DFT results

Compound & Space group & Case & Theory & Remark & Result \\
\hline
tetragonal tungsten silicide & No. 139 & unsupported 0.78-nm-thick nanosheet with (001) faces, made, 6 atomic layers, both faces Si-terminated and cut 1.29 Å above the next W layer & PBEsol on rescaled r²SCAN geometries & this method missed its lab check on elements' work functions & electron work function 4.54 eV \\
bare TiN(100) & - & tris(dimethylamino)(methyl)silane adsorbed, 1.16 nm² cell & RPBE//r²SCAN+rVV10 & not checked against measurements & adsorption energy for molecular (undissociated) adsorption, negative if favourable 1.29 eV \\